Computed values

HSE06@PBE predicts that Sr2ZrPbO6 [Fm-3m] (on the lattice of Ba2ZrPbO6) has a computed band gap of 4.05 eV. HSE06 hybrid DFT gives PbHgSe2 [P-6m2, #187] a computed band gap of 0.00 eV. LDA (VWN) gives GeSi2 [P3m1, #156] (+2% strain along the [0001] axis, no transverse cell relaxation) a computed band gap of 0.40 eV. As measured, AgI (phase not stated) has a band gap of 2.8 eV (direct). HSE06 hybrid DFT gives AgI [Fm-3m, #225] a computed band gap of 1.65 eV. HSE06@PBE predicts that a two-dimensional crystal of SnSeS has a computed band gap of 1.78 eV. HSE06@PBE predicts that HfZrSnSe6 [P3m1] has a computed band gap of 1.18 eV. PBE0@PBE predicts that Ge2As2Te5 [P-3m1] (+1% uniaxial strain along [11-20]) (remark: doubtful: the k-points may have missed a band edge, or a crossing of bands) has a computed band gap of 1.02 eV. DFT (PBEsol) predicts that Na4RuIrO6 [C2, #5] has a computed band gap of 0.16 eV.